- rhombohedral Be₂Ag₂KF₇ (space group R32, no. 155): r²SCAN + spin-orbit coupling valence-band spin-splitting energy 28 meV, conduction band spin-splitting energy 0.00 meV